First-principles data

[PBEsol] Zr2CN (space group P4/mmm), +3% (100) biaxial strain, out-of-plane dimension fixed (remark: without LO-TO splitting): ω_max(Γ) = 488 1/cm
[PET-OMat-S (machine-learned potential)] LiAg (space group Pm-3m), on the lattice of ScAg (remark: without LO-TO splitting): ω_max(Γ) = 207 1/cm
[PET-OMat-S (machine-learned potential)] Ag2CuSn (space group P3m1) (remark: without LO-TO splitting): ω_max(Γ) = 180 1/cm
[MACE-MPA-0 (machine-learned potential)] NiBi2PbO6 (space group R3) (remark: without LO-TO splitting): ω_max(Γ) = 566 1/cm
[rVV10] BiTeCl (space group P63mc), +1.5% uniaxial strain along [0001], other dimensions held (remark: without LO-TO splitting): ω_max(Γ) = 184 1/cm
[PBE] HfSiC2 (space group P3m1) (remark: without LO-TO splitting): ω_max(Γ) = 837 1/cm
[PBEsol] SnSrTi2O6 (space group P4mm) (remark: without LO-TO splitting): ω_max(Γ) = 798 1/cm
[EAM (force field)] D022 TaAl3 (space group I4/mmm) (remark: without LO-TO splitting): ω_max(Γ) = 277 1/cm
[r²SCAN] Ga3As2Bi (space group I-4m2) (remark: without LO-TO splitting): ω_max(Γ) = 245 1/cm
[PET-OMAD-S (machine-learned potential)] ordered PbS0.125Te0.875 (space group Pmmm) (remark: without LO-TO splitting): ω_max(Γ) = 140 1/cm
[PET-OMat-S (machine-learned potential)] PbFe2HfO6 (space group R32) (remark: without LO-TO splitting): ω_max(Γ) = 653 1/cm
[MACE-MPA-0 (machine-learned potential)] BaPbHf2O6 (space group P4/mmm) (remark: without LO-TO splitting): ω_max(Γ) = 757 1/cm
[PET-OMat-S+D3(BJ) (machine-learned potential)] YSc2N3 (space group P-3m1), -1% [0001] uniaxial strain (remark: without LO-TO splitting): ω_max(Γ) = 626 1/cm
[PET-MAD-S 1.6+D3(BJ) (machine-learned potential)] AlH3 (space group R-3c) (remark: without LO-TO splitting): ω_max(Γ) = 2090 1/cm
[PET-OMat-S (machine-learned potential)] rock-salt TiN, +1% strain along the [001] axis, no transverse cell relaxation (remark: without LO-TO splitting): ω_max(Γ) = 484 1/cm
[PET-OMat-S (machine-learned potential)] CoSiC (space group F-43m) (remark: without LO-TO splitting): ω_max(Γ) = 366 1/cm